Simulation summary

gas-phase elimination of atomic fluorine from BHF⁺ yielding BH⁺ was studied in ωB97M-V//ωB97X-D3(BJ) (remark: not checked against measurements), where its dissociation energy at 0 K equals 8.20 eV.
Within PBEsol, vacancy-assisted diffusion of substitutional Nb on Co sites in fluorite-type cobalt disilicide [#225] (path: the lowest for long-range travel) (remark: a rival form or path lies close; not checked against measurements) is found to have a lowest eigenvalue of the saddle-point elastic dipole tensor relative to the orientation-averaged ground state (positive for lattice expansion) of -2.9 eV, a ΔP2 (ΔP1 ≤ ΔP2 ≤ ΔP3), principal values of the saddle-point elastic dipole minus the orientation-averaged ground-state dipole, positive = expansive of 7.6 eV and a ΔP_max, largest principal elastic dipole of the transition state after subtracting the orientation-averaged ground-state dipole (positive for dilatation of the crystal) of 14.4 eV.
the reaction HCN* → CH* + N* on Ru(10-11) was studied in RPBE//rev-vdW-DF2 (remark: not checked against measurements), where its reaction energy at infinite separation of the adsorbed species equals -1.10 eV.
Within harmonic transition-state theory on RPBE//rev-vdW-DF2, dissociation of adsorbed CH₃CCH into CH₃CC* and H* on Al-terminated θ-CuAl₂(001) is found to have a log10 of the forward rate coefficient in s⁻¹ at 200 °C of -2.2, a log10 of the forward rate coefficient in s⁻¹ at 300 °C of 0.6, a log10 of the forward rate coefficient in s⁻¹ at 400 °C of 2.5 and a log10 of the reaction probability per gas-surface collision at 300 °C of -3.0.
the dipolar dissociation (DD) channel e⁻ + BFCl₂ → Cl⁻ + [BFCl]⁺ + e⁻ (gas phase) was studied in r2SCAN-D4//ωB97X-D3(BJ) (remark: not checked against measurements), where its thermochemical reaction threshold ΔE(0 K) equals 9.49 eV.
Pd migration by the vacancy mechanism in RuAl [Pm-3m] (on Ru's site, paired with a vacancy of Ru, rich limits set by the pure elements or spontaneous vacancies, ignoring other compounds) was studied in RPBE on r2SCAN geometries (remark: the same calculation in r2SCAN missed its lab check; diffusion in real samples may be far faster), where its Ea for diffusion, equilibrium cv, Ru-rich equals 3.67 eV and its Ea for diffusion, equilibrium cv, Al-rich equals 2.40 eV.
Within rev-vdW-DF2 with HSE06 band edges, interstitial Al in trigonal Te [P3121] (with the pure elements as reservoirs) (remark: an unsure finite-size correction; a lower state may be missing; not checked against measurements) is found to have a formation energy ΔEf with the Fermi level at the center of the bandgap of 0.63 eV and a most stable charge state with the Fermi level at midgap of 2 e.
La-doped layered hexagonal GaN (8.33% of cation sites, layers held flat) (in-plane lattice fixed to that of wurtzite (0001) at +2% biaxial strain, one Ga₄₄La₄N₄₈ special quasirandom structure) was studied in r2SCAN+rVV10, where its effective coordination of Ga atoms equals 3.3, its average bond length of Ga equals 1.905 Å, its effective coordination of La atoms equals 4.1, its average bond length of La equals 2.308 Å, its effective coordination of N atoms equals 3.1 and its average bond length of N equals 1.904 Å.